| formula | space group | functional | remark | magnetization M [μB/atom] |
|---|---|---|---|---|
| Cs2NdP5O15 | Cc, monoclinic | r2SCAN | 4f moments left out | 0.00 |
| Ta5W5Mo2 | C2/m, monoclinic | r2SCAN | - | 0.00 |
| Zr6CuO | P-1, triclinic | r2SCAN | - | 0.00 |
| SrPd | Pm-3m, cubic | r²SCAN+rVV10 | - | 0.00 |
| Lu4In2O9 | P-3c1, trigonal | r²SCAN+rVV10 | - | 0.00 |
| strontium vanadate fluoride | P63/m, hexagonal | r2SCAN | - | 0.00 |
| Gd2S3-type Y2O3 | Pnma | r2SCAN | - | 0.00 |
| Tl2SrSe2 | P-3m1, trigonal | r2SCAN | - | 0.00 |
| alpha-divanadium pentoxide | Pmmn, orthorhombic | r²SCAN+U | - | 0.00 |
| V2Ni | P42/mnm | r2SCAN | the magnetic order is undecided | 0.12 |
| NiAs-type scandium monotelluride | - | r²SCAN+rVV10 | - | 0.00 |
| Cu2SnSe2S | Cc, monoclinic | r2SCAN | - | 0.00 |
| ErFe8Al4 | I4/mmm, tetragonal | r2SCAN | 4f moments left out | 1.45 |
| KBaBAs2O8 | Cc, monoclinic | r2SCAN | - | 0.00 |
| Fe11Co5 | P4/mmm | r2SCAN | - | 2.42 |
| Rb4HfO4 | P21/c, monoclinic | r2SCAN | - | 0.00 |
| SrCo2As2 | I4/mmm | r2SCAN | - | 0.00 |
| ZrSnSe4 | P2/m, monoclinic | rev-vdW-DF2 | - | 0.00 |
| iridarsenite (iridium diarsenide) | P21/c, monoclinic | r2SCAN | - | 0.00 |
| Ba2Sr2As2O | I4/mmm, tetragonal | r²SCAN+rVV10 | - | 0.00 |
| stannite-type Cu2CdSiTe4 | - | r²SCANh | - | 0.00 |
| Tl2Se | P-3m1 | HSEsol | - | 0.00 |
| Sn5Te6 | R-3m | r²SCAN+rVV10 | - | 0.00 |
| Cu2HgGeSeS3 | Cm, monoclinic | r²SCANh | - | 0.00 |
| lithium selenate | R-3, rhombohedral | r2SCAN | - | 0.00 |
| CsIr2P2 | I4/mmm, tetragonal | r2SCAN | - | 0.00 |
| Th2Hg3Sn3 | Pmmm, orthorhombic | r2SCAN | - | 0.00 |
| LaTh3N4 | Cmmm, orthorhombic | r2SCAN | - | 0.00 |
| EuGdCuO4 | I4mm, tetragonal | r²SCAN+U | - | 0.00 |
| Hf3SiC2 | P63/mmc, hexagonal | r2SCAN | - | 0.00 |
| Ca10Al6Ge9 | R-3m | r2SCAN | - | 0.00 |
| Sr4Pd5ZnP6 | C2/m, monoclinic | r2SCAN | - | 0.00 |